Simulation summary

Formula	Space group	Method	Valence-band Nv*K* at the HSE06 level	Hole mass mh along the lowest-mass direction with the HSE06 hybrid functional [m_e]	Smallest HSE06 direct gap between the top two valence bands near the band edge [eV]	Assured hole Fermi surface complexity factor (HSE06)	Assured HSE06 hole DOS effective mass [m_e]
Sr2Cd2SbAsF2	R3m	hybrid DFT (HSE06)	3.5	0.20	0.40	3.5	0.68